First-principles data

We ran rev-vdW-DF2 on the reaction MoCl4* → MoCl3* + Cl* on Mo(110) precovered with 7.1 CH3 per nm² (1.12 nm² cell) and found that its Mo-Cl distance in the transition state (breaking bond) is 2.92 Å, its magnitude of the transition state's imaginary frequency (rigid slab) is 36 cm-1, its net Bader charge on the adsorbate in the transition state is -1.33 e and its zero-point correction to the forward barrier is -0.02 eV.
We ran scalar-relativistic r2SCAN on an isolated pair of neutral Sr and Ba atoms (lowest electronic state found, head-on collision, by centre-of-mass energy) (remark: not checked against measurements) and found that its distance of closest approach (at 1000 eV) is 0.704 Å and its distance of closest approach (at 3000 eV) is 0.499 Å.
We ran HSE06 on r2SCAN geometries on a Ga atom (bonded to 4 O; 3.44 Å from the defect) at an O vacancy holding one H (charge -1; as H on metal; the missing O was bonded to 3 Ga; nearest metals Ga at 1.6 Å, Ga at 1.9 Å, Ga at 2.4 Å, Ga at 3.2 Å and Ga at 3.5 Å) in Ga₂O₃ (amorphous) (remark: such values missed their lab check; a learned potential made the glass; metals trap two of the electrons, and in HSE06 such forms are almost never as stable as charge +1) and found that its quadrupole coupling C_Q of ⁷¹Ga is 19.9 MHz.
We ran PBEsol on HSE06 geometries on H in an interstitial position complexed with a N-for-O substitution in tetragonal rutile SnO₂ (charge +1, spin 1/2, about Cs symmetry, nucleus: O with 3 Sn at 2.05 to 2.09 Å, 2.9 Å from the atom with the most spin, mean of 2 alike) (remark: a lower, rearranged state exists) and found that its isotropic ¹⁷O hyperfine coupling a is -0.84 MHz, its axial ¹⁷O hyperfine coupling b (A∥ = a + 2b) is -4.01 MHz, its quadrupole coupling eQVzz/h of ¹⁷O is 6.35 MHz and its net spin on the atom (in its Voronoi cell) is 0.022 electrons.
We ran r2SCAN+rVV10//rev-vdW-DF2 on the reaction IrF6* + BH2* → IrF5* + BH2F* on Ir(211) (remark: the same calculation in rev-vdW-DF2 missed its lab check; DFT didn't follow the whole path; further bonds break past the saddle) and found that its activation barrier from the separately adsorbed reactants is 0.51 eV.
When an In atom (neighbours O at 2.01, 2.11, 2.12, 2.20 and 2.57 Å; H at 2.21 Å; nearest metal In at 3.36 Å; 2.21 Å from the defect) at an O vacancy holding two H (charge +1; as H2; the missing O was bonded to 3 Ga; nearest metals Ga at 1.8 Å, Ga at 2.2 Å, Ga at 2.3 Å, Ga at 3.3 Å and In at 3.4 Å) in amorphous In-Ga mixed oxide with a molar In-to-Ga ratio of 1:1 is calculated with HSE06 on r2SCAN geometries (remark: not checked against measurements; a learned potential made the glass; it may ionize in a larger cell; this method's Ga and In couplings were 30 to 70% too small in two measured radicals; the isotropic part lacks core polarization; this form is never the stable one in HSE06), the isotropic ¹¹⁵In hyperfine coupling is 1318 MHz, the principal ¹¹⁵In hyperfine value (smallest in size) is 1278 MHz, the principal ¹¹⁵In hyperfine value (middle in size) is 1281 MHz and the principal ¹¹⁵In hyperfine value (largest in size) is 1394 MHz.
When S bound to the Al vacancy in Al2 Cu1 [I4/mcm] (S coordinated by 4 Al and 2 Cu, vacancy formation energy included, S referenced to S₂ gas and removed Al to elemental Al) is calculated with PBEsol on rescaled r2SCAN geometries (remark: not checked against measurements), the solution energy (without zero-point energy) is -0.32 eV and the solution energy (with zero-point energy from r2SCAN) is -0.30 eV.
When an O vacancy near the interface of amorphous ZrO2 on amorphous Al2O3 (0.1 Å into the amorphous Al2O3 from interface 1, at a site bonded to 1 Al + 2 Zr) is calculated with HSE (remark: one site in one model; one charge is only metastable; the glass itself may hold the carrier; the defect moves or rebonds away from this site; a nearby site is lower; a lower state of another sort isn't counted; this method missed its lab check; includes rebonding), the vertical level above valence band of amorphous ZrO2 (charge 0 to +1) is 2.38 eV and the mass-weighted displacement ΔQ between the charge states (+1/0) is 9.9 amu^½ Å.